Computed values

## NbCsTe3 (No. 52)
r²SCAN+rVV10 results
net spin moment: 0.00 μ_B/atom

## AgSr2O2Br (No. 166)
r²SCAN+rVV10 results
crystal density: 4.79 g/cc
cohesive energy Ec: 4.57 eV atom⁻¹

## CoAgF3 (No. 11), start: HSE06
DFT (HSE06) results
HSE06 band gap before the G0W0 quasiparticle correction: 2.97 eV

## MoTeS (No. 62)
r²SCAN+D4 results
crystal density: 6.49 g/cc
decomposition energy (negative if stable): 138 meV per atom
N(EF): 0.11 per eV per atom

## ScBe2F7 (No. 205)
an optimally tuned hybrid (PBE-based) results
calculated difference between the minimum direct gap and the fundamental gap with the optimally tuned hybrid functional: 0.04 eV
tuned short-range exact-exchange mixing parameter: 48.2 %
WF spread Ω for the orbital used to tune the hybrid: 0.56 Å²

## RbPF6 (R-3)
r²SCAN+rVV10 results
net spin moment: 0.00 μ_B/atom

## CuLi3SbO5 (No. 2)
PBEsol results
formation energy from the elements: -1.59 eV atom⁻¹

## WSnO4 (No. 5)
DD-r²SCANH with spin-orbit coupling results
difference between the lowest direct and fundamental band gaps (E_dir − Eg) in DD-r2SCANH: 0.65 eV